* shorted capacitor of polar (Pca21) Hf0.5Zr0.5O2 (001) on Ti-ended TiN(111) and under Ta-ended TaN(111), 8 cation planes thick, ordered alloy, rock-salt TiN and rock-salt TaN strained to fit the film, abrupt single-domain model, polarization counted from cubic fluorite, polarized toward the top interface: RPBE on r2SCAN+rVV10 geometries (remark: not checked against measurements) out-of-plane electric field E_film (negative if opposed to the polarization P) 4.3 MV/cm
* ferroelectric orthorhombic HfO2, aluminum-titanium pair (Al(Hf)–Ti(Hf)), lowest formation energy configuration for each q: HSE06 hybrid DFT (remark: not checked against measurements) defect relaxation volume in charge state -1 at EF = E_VBM -4.2 Å^3, charge-state -1 relaxation volume, Fermi level pinned to the conduction band edge -5.7 Å^3, slope of defect formation energy vs. (001) biaxial tensile strain, charge state -1, Fermi level at VBM 84 meV/%, strain derivative of the defect formation energy under uniaxial tension along [100], charge state -1, Fermi level at the VBM -37 meV/%